DFT results

amorphous InGaZnO4 (a-InGaZnO4), Ga atom (bonded to 5 O; 3.54 Å from the defect) at an O vacancy holding one H (charge -1; as H on metal; the missing O was bonded to 2 In, 1 Ga and 1 Zn; nearest metals In at 2.1 Å, Ga at 2.1 Å, Zn at 2.2 Å, In at 2.3 Å and Zn at 3.3 Å); LAK on r2SCAN geometries (remark: such values missed their lab check; a learned potential made the glass; it may ionize in a larger cell; metals trap two of the electrons, and in HSE06 such forms are almost never as stable as charge +1); ⁷¹Ga C_Q -14.5 MHz
amorphous Ga2O3, Ga atom (bonded to 5 O; 3.51 Å from the defect) at an O vacancy (charge 0; the missing O was bonded to 3 Ga; nearest metals Ga at 1.5 Å, Ga at 1.7 Å, Ga at 2.0 Å, Ga at 2.8 Å and Ga at 3.1 Å); LAK on r2SCAN geometries (remark: such values missed their lab check; a learned potential made the glass); ⁷¹Ga C_Q 22.7 MHz
In-Ga-Zn oxide (amorphous, 1:3:2 metal atomic ratio), Ga atom (bonded to 4 O at 1.84 to 1.90 Å), non-defective cell, melt-quench realization 1; LAK on r2SCAN geometries (remark: such values missed their lab check; a learned potential made the glass); ⁷¹Ga C_Q 11.7 MHz
amorphous In-Ga-O with In:Ga = 1:5, Ga atom (bonded to 4 O at 1.80 to 1.87 Å), non-defective cell, melt-quench realization 2; r2SCAN with semicore states (remark: such values missed their lab check; a learned potential made the glass); ⁷¹Ga C_Q 19.2 MHz